- Sn3InMgCs3 in P2_12_12_1, #19: r²SCAN heat of formation -0.3 eV atom⁻¹
- Nb5N4 in Cm, #8: r²SCAN heat of formation -1.2 eV atom⁻¹
- Ca5Ge2S in Cmcm: r²SCAN heat of formation -1.0 eV atom⁻¹
- Nb2SiO7 in P42/mcm: r2SCAN+rVV10 heat of formation -2.9 eV atom⁻¹
- Ni2Cu3K2F15 in R-3m, #166: r2SCAN+U heat of formation -2.1 eV atom⁻¹
- Cr2CuAs2 in Cmcm: r2SCAN+rVV10 heat of formation -0.3 eV atom⁻¹
- CrTa8Nb7S8 in P4mm: r2SCAN+rVV10 heat of formation -0.7 eV atom⁻¹
- AlInO in P1, #1: r²SCAN heat of formation -1.8 eV atom⁻¹
- CaNdNi6 in R3m: r²SCAN heat of formation -0.2 eV atom⁻¹
- MoMnLiO4F in C2/c, #15: r²SCAN heat of formation -2.4 eV atom⁻¹
- Rh3BiS6 in Pca2_1, #29: r2SCAN+rVV10 heat of formation -0.5 eV atom⁻¹
- Pt4Fe3 in R3, #146: r²SCAN heat of formation -0.2 eV atom⁻¹
- Tl4In2Se5 in P4132: HSE06+D3 heat of formation -0.4 eV atom⁻¹
- Ga2YLaO6 in I-4, #82: r²SCAN heat of formation -3.0 eV atom⁻¹
- NaAgXeO2 in P21/c: r²SCAN heat of formation -0.6 eV atom⁻¹
- Pb2SbI in R-3m, #166: r2SCAN+rVV10 heat of formation -0.3 eV atom⁻¹